The Ge–Al complex (Ge$_\text{Y}$–Al$_\text{Y}$) in cubic Y$_{2}$O$_{3}$ (charge 0, spin 1/2, on the Y site with 6 O at a mean 2.28 Å and the Y site with 6 O at a mean 2.28 Å, about C1 symmetry, nucleus: Y with 6 O at 2.25 to 2.37 Å, 3.79 Å from the atom with the most spin) was studied in r2SCAN on HSE06 geometries (remark: this charge is never the stable one; the isotropic part lacks core polarization), where its ⁸⁹Y isotropic hyperfine coupling constant equals -7.93 MHz and its A$_{dip}$(⁸⁹Y) (A∥ = A$_{iso}$ + 2A_dip) equals -0.86 MHz.